Calculated properties

formula; symmetry; system; method; strain energy [meV/atom]; σ (uniaxial, tension positive) [GPa]
trigonal B₆PBi₃Sb₂; P3m1, No. 156; +2.4% uniaxial strain along [1-100], other dimensions held; vdW-DF2; 5.022; 3.357